First-principles data

With r2SCAN, we obtain for a neutral Cs vacancy in Ca1 Cs4 F5 in I4/m (30-site supercell, all Δμ = 0 relative to the elemental phases) a formation energy of 0.4 eV. With PBEsol, we obtain for a neutral La vacancy in Au1 La1 Si1 in P63mc (24-site supercell, all Δμ = 0 relative to the elemental phases) a formation energy of 4.4 eV. With HSE06, we obtain for a neutral Sr vacancy in SrZnBiH in P3m1 (36-atom cell, from the pure elements) (remark: doubtful: it includes the strain energy of another functional's geometry) a formation energy of 4.4 eV. Calculations on a neutral Te antisite on the Hg site in Cd2 Hg1 Te3 in P-4m2 (24-site supercell, all Δμ = 0 relative to the elemental phases) with optB88-vdW (remark: doubtful: it includes the strain energy of another functional's geometry) yield a formation energy of 1.6 eV. With PET-OMAD-S (machine-learned potential), we obtain for a neutral Sn vacancy (next to 1 Ge, 1 Si and 2 Sn) in Ge2 Si7 Sn3 in Cm (36-site supercell, all Δμ = 0 relative to the elemental phases) a formation energy of 0.8 eV. With HSE06, we obtain for a neutral Zn vacancy (site 1 of 2) in Ga1 Ir4 Mg1 Zn2 in P4/mmm (32-site supercell, all Δμ = 0 relative to the elemental phases) (remark: doubtful: it includes the strain energy of another functional's geometry) a formation energy of 3.3 eV. With PBEsol, we obtain for a neutral Ge vacancy (site 3 of 9) in Ge9 Sn7 in P3m1 (Ge-rich limit, 48-atom supercell) (remark: doubtful) a formation energy of 1.1 eV. Calculations on a neutral Cu vacancy (site 2 of 2) in Cu3 Ge1 La2 in Fmmm (36-site supercell, all Δμ = 0 relative to the elemental phases) with r2SCAN yield a formation energy of 0.8 eV. With PBEsol, we obtain for a neutral Te vacancy in a sheet of Se1 Te1 Zr1 (36-site supercell, all Δμ = 0 relative to the elemental phases) a formation energy of 1.8 eV. Calculations on a neutral Al vacancy in Al1 Ga2 In1 Sb4 in P-42m (32-site supercell, all Δμ = 0 relative to the elemental phases) with r2SCAN+D4 yield a formation energy of 2.6 eV. With PET-MAD-S 1.6 (machine-learned potential), we obtain for a neutral Cu interstitial in NbWS2Se2 in Cm (24-atom cell, from the pure elements) (remark: doubtful: it includes the strain energy of another functional's geometry) a formation energy of -0.3 eV. With r2SCAN, we obtain for a neutral Ru vacancy in SrRuSi3 in I4mm (25-atom cell, from the pure elements) a formation energy of 1.9 eV.